{"formula": "As-doped wurtzite GaN (4.17% anion substitution)", "case": "stress-free, Ga48N46As2 cell", "xc": "DFT-r2SCAN", "remark": "the same calculation in r2SCAN+rVV10 missed its lab check", "high-frequency relative permittivity ε_∞ perpendicular to c": 5.69, "high-frequency dielectric constant parallel to the c axis": 5.96}